First-principles data

an O vacancy near the interface of amorphous Al2O3 on ZnO(11-20), 3.5 Å into the amorphous Al2O3 from interface 2, at a site bonded to 3 Al | TASK (remark: one site in one model; shallow levels aren't counted; a nearby site is lower; a lower state of another sort isn't counted; a lower structure may be missing) | stable charge state at the VBM of ZnO 2 e | equilibrium charge state with E_F at the conduction band edge of ZnO 1 e